Sc6SiGeS4 (space group Pmmm), 1 + 1 superlattice by SevenNet-0 (machine-learned potential) => compression modulus 83 GPa
CuGeAsTe (space group No. 160) by PBEsol => density of states within about 0.4 eV of the Fermi energy 0.296 states/eV per atom